DFT results

* rutile TiO2 (P42/mnm), Pt on Ti's site, net spin 1 μB at charge +1 and 0 μB at charge 0: HISS (remark: depends on the cell's size; the host also self-traps holes; such values missed their lab check) vertical emission energy for radiative hole capture at charge state 0 0.05 eV, vertical optical ionization energy, hole to the valence band, initial charge state +1 2.11 eV
* O3* → O2* + O* on Rh(111) with 9.9 × 10¹⁴ O atoms/cm² present beforehand, 1.01 nm² cell: RPBE//rev-vdW-DF2 (remark: not checked against measurements; the layer rearranges into a higher form than its reference, and a lower one may exist; it may split as it lands; the search may have missed a lower arrangement of the layer) reaction energy E_rxn, non-interacting separate adsorbates -1.25 eV
* freestanding (100)-oriented ZrO2 thin film 6 cation layers thick, cut from the ferroelectric orthorhombic Pca2_1 phase, polar axis c, 1×2 cell, bare, doped with 2 Nd for Zr and 1 O vacancy per 51 Å² cell, dopants in the outermost cation layer: one-shot HSE06 on r2SCAN+rVV10 orbitals and geometries (remark: not checked against measurements; the doped film is only metastable; the k-mesh can miss a band edge; 4f levels left out) depth of the valence band maximum below the vacuum level of the face near the dopants 6.80 eV, ionization energy (IE) on the side opposite the dopants 8.35 eV, electron affinity E_ea of the film face nearer the dopant atoms 1.94 eV, surface electron affinity on the side of the slab furthest from the dopant atoms 3.49 eV, theoretical band-gap energy (counting any surface states) 4.86 eV
* amorphous InGaZnO4 cooled from the melt at 270 K/ps, O atom (neighbours Zn at 2.03 Å (which has 5 O), In at 2.05 Å (6 O), In at 2.14 Å (4 O); 3.57 Å from the defect) at an O vacancy with one H 3.0 Å away (charge -1; as H on metal; the missing O was bonded to 1 In, 1 Ga and 1 Zn; the metals nearest to the vacant site are Zn at 1.6 Å, In at 2.0 Å, Ga at 2.5 Å, Zn at 3.1 Å and Zn at 3.5 Å): DFT (r2SCAN) (remark: such values missed their lab check; a learned potential made the glass; it may ionize in a larger cell; metals trap two of the electrons, and in HSE06 such forms are almost never as stable as charge +1; includes a lasting rearrangement of the glass) C_Q(¹⁷O) 5.28 MHz, EFG asymmetry parameter η 0.09
* RP-phase Ba4Hf3O10, (001) film at -2% biaxial strain, space group Cmce, the ideal Ruddlesden-Popper cell's axes a ≤ b, single domain at 0 K and fixed strain: DFT-PBEsol (remark: not checked against measurements) ⟨ε_s⟩ 29.5, total (electronic + ionic) out-of-plane dielectric constant 28.6, total (electronic + ionic) dielectric constant along a 29.9, static ε_r along b 29.9, ε_c(0) 28.6
* ScF3(100) surface at its five-coordinated site, reaction Sc* + 3 F* + 2 C2H6(g) → Sc vacancy + ScF(C2H5)2(g) + 2 HF(g) at a top Sc atom (originally bonded to 5 F), 1.62 nm² cell: rev-vdW-DF2//r2SCAN+rVV10 (remark: r2SCAN+rVV10 missed its lab check on which materials etch; includes a rearrangement of the surface; the vacancy's form may be peculiar to r2SCAN+rVV10) energy of the overall reaction per atom removed 10.21 eV
* Ge(111), with one H on each top Ge atom, etch step (*Ge)3Ge(OCH3) + HF(g) → (*Ge)2GeF(OCH3) + *GeH (HF breaking the Ge-Ge back bond), 1.25 nm² cell: r2SCAN+rVV10 interatomic Ge-F distance in the activated complex (bond made by the reaction) 2.03 Å, interatomic Ge-H distance in the activated complex (bond made by the reaction) 1.75 Å, fluorine-hydrogen distance in the transition-state geometry, for the bond that breaks 1.18 Å, r‡(Ge-Ge), bond cleaved in the reaction 3.08 Å, lower bound on the imaginary frequency of the transition state 744 cm-1
* 4H-silicon carbide, N at an interstitial site, 4H polytype, charge -1, no free-carrier scattering, averaged over directions: PBEsol (partly with r2SCAN force constants) + T-matrix and Boltzmann transport (remark: the same calculation in r2SCAN missed its lab check on dopants that give free carriers; the defect's scattering is probably a little low; rough, as it's largely extrapolated to long waves; from a small supercell, whose images affect the defect strongly) phononic thermal conductivity at 300 K with 1 × 10²¹ defects per cubic centimetre 54.9 W m-1 K-1
* H3PO4-promoted aqueous Ge-Ge hydrolysis in germanium modeled as the GeH(GeH3)2-GeH3 cluster, 3 further explicit waters, etchant at 1 mol/L, direct path with no adduct: ωB97M-V/SMD//B3LYP-D4 (remark: this method missed its lab check; rough, as its top isn't a saddle; ωB97M-V's barriers for Ge and SiGe are far above those from measured etch rates) ΔG‡(25 °C, largest rise from reactants or any earlier minimum) 181.4 kJ mol⁻¹, per-bond log10 TST rate (rate in s⁻¹) for 1 M etchant at T = 25 °C -19.0, log_10 of the second-order transition-state theory rate constant per bond in M⁻¹ s⁻¹ (25 °C, dilute limit) -19.0
* bare Pt(111) slab, surface Pt atom (bonded to 9 Pt, and to O of the adsorbate; level with the adsorbate-free surface's top heavy atom; one of 2 alike) beside the adsorbed product of the step OMe* → H2C=O* + H* (earlier: OMe is adsorbed alone), coverage 0.94 per nm²: r2SCAN on r2SCAN+rVV10 geometries (remark: the program warned about the relaxation's electronic state; the product may have lower forms) ground-state QTAIM charge of Pt 0.14 e, final-state partial charge on Pt from Bader analysis, including the charge of the core hole 0.16 e
* isolated Pt(ads) on biaxially strained Mo(110) (ε = −1.5%, compressive): DFT-PBEsol (remark: not checked against measurements) activation energy for adatom hopping along the easiest direction 0.591 eV
* Ta4N5 (I4/m), dissolved Sc, rich limits set by the pure elements or spontaneous vacancies, ignoring other compounds: PBEsol on r2SCAN geometries (remark: not checked against measurements; this route is in doubt) Ta-rich equilibrium activation enthalpy of interstitial diffusion, with its most stable site as the zero of energy 5.64 eV, N-rich equilibrium activation enthalpy of interstitial diffusion, with its most stable site as the zero of energy 8.15 eV
* rock-salt lead selenide, Ti-for-Pb substitution: r2SCAN+rVV10 (remark: this charge state isn't settled) nearest-neighbour Ti–Se distance, charge state +2 2.61 Å, titanium displacement from the lattice site in the +2 charge state 0.02 Å, nearest-neighbour Ti–Se distance, charge state +1 2.66 Å, titanium displacement from the lattice site in the +1 charge state 0.01 Å
* Ta4N3 (I4/mmm), Zn-for-N substitution, vacancy-ordered rock-salt structure, the lowest of the inequivalent sites: optB86b-vdW on r2SCAN geometries (remark: not checked against measurements) E_sol(Zn) vs. bulk Zn and N2 6.48 eV
* alpha-alumina, Ta at an interstitial site, net spin 0 μB at charge +3 and 1 μB at charge +2, in a metastable form at charge +2: HISS (remark: one charge is never the lowest (negative U); it has rearranged away from the named sites; this method missed its lab check) charge-state transition level (2+/3+) referenced to the VBM 6.04 eV, charge-state transition level (2+/3+) under the CBM 3.40 eV
* TS of the addition reaction RuOF4(g) + H2S(g) → Ru(OH)(SH)F4(g), singlet path: ωB97X-D3(BJ) (remark: spin-contaminated) imaginary-mode wavenumber (magnitude) 1191 cm-1, total Hirshfeld charge of the reactant 1 fragment -0.21 e, absolute net spin population of the first-reactant fragment 0.00
* a 3-atom Mg cluster on α-cristobalite SiO2(101) with 2.4 OSiMe3 and 2.4 OH per nm², lowest form found, unreacted with the surface: rev-vdW-DF2 (remark: the same calculation in r2SCAN+rVV10 missed its lab check; may include a change of the surface itself; an atom lies within the surface) formation energy per atom relative to the bulk metal 1.09 eV, average binding energy per atom of the supported cluster, free-atom reference (positive = bound) 0.28 eV
* one adsorbed Sb atom on an Al(110) substrate: r2SCAN+rVV10 (remark: not checked against measurements) adatom adsorption energy E_ads (gas-phase atom as zero, negative if bound) -3.723 eV
* In-Ga-Zn oxide (amorphous, 1:3:6 metal atomic ratio), O atom (of a hydroxyl; neighbours Zn at 1.94 Å (which has 5 O), In at 2.19 Å (4 O), Ga at 2.32 Å (5 O); H at 0.988 Å; 0.99 Å from the defect) at interstitial H (charge -1; as a hydroxyl; nearest metals Zn at 2.4 Å, Zn at 2.4 Å, Ga at 2.6 Å, In at 2.7 Å and Ga at 3.0 Å): HSE06 ΔSCF on r2SCAN geometries (remark: a learned potential made the glass; metals trap two of the electrons, and in HSE06 such forms are almost never as stable as charge +1; includes a lasting rearrangement of the glass; without the cell's charged background, about 0.2 eV higher per unit of positive charge) XPS chemical shift ΔE_b of the O 1s level relative to its mean in the defect-free film 0.34 eV
* O-doped cubic BN (F-43m) with 1.56% of the N sites substituted (1.3×10²¹ cm⁻³), periodic array of neutral dopants, at the undoped r2SCAN lattice, no spin-orbit coupling: HSE06 on r2SCAN geometries (remark: not checked against measurements) height of the Fermi level above the conduction band bottom in the undoped crystal with the same free-electron density and a uniform neutralising background 0.505 eV
* ligand exchange V(N(CH3)2)4 + SiH2Cl2 → V(N(CH3)2)3Cl + SiH2ClN(CH3)2 in the gas phase: ωB97M-V//ωB97X-D3(BJ) (remark: not checked against measurements) ΔH_rxn at 298 K -58.7 kJ mol⁻¹, free enthalpy of reaction Δ_rG at 100 °C and 1 bar -69.5 kJ mol⁻¹, free enthalpy of reaction Δ_rG at 200 °C and 1 bar -72.2 kJ mol⁻¹, free enthalpy of reaction Δ_rG at 300 °C and 1 bar -74.8 kJ mol⁻¹, free enthalpy of reaction Δ_rG at 400 °C and 1 bar -77.4 kJ mol⁻¹
* amorphous Si40O70 cell representing SiOₓ at x = 1.75, reaction Si-O + H2 → Si-H + H-O of one molecule with one Si-O bond, at one 1.63 Å bond picked as typical, with the attacked Si bonded to 3 O and 1 Si, and the leaving O to 2 Si at an angle of 144° to the bond: transition-state theory on r2SCAN+rVV10 (remark: not checked against measurements; the glass is a bond-switching model; no tunnelling or back reaction) log10 of the attempt frequency in s⁻¹ at 900 °C, including the zero-point energy factor 9.1
* ruthenium monosilicide (Pm-3m), Fe diffusion by exchange with a vacancy, on Ru's site, paired with a vacancy of Ru: optB86b-vdW on r2SCAN geometries (remark: not checked against measurements; an upper bound; activation energies built on it missed their lab check) E_m (3D) 3.70 eV, E_saddle,max (solute hops) − E_min (solute–vacancy pair) 3.26 eV
* m-HfO2(001), aminated, with bridging NH2 and bridging OH densities of 3.8 and 3.8 per nm² respectively, band of the O-H stretch of hydrogen-bonded OH bonded to two Hf (one mode per cell) at the reacting site after the step N-H* + SiMe3(NMe2) → N-SiMe3* + HNMe2, 1.1 nm² cell: DFT-PBEsol (remark: the product may have lower forms) mean length of the bonds involved in the stretch 1.025 Å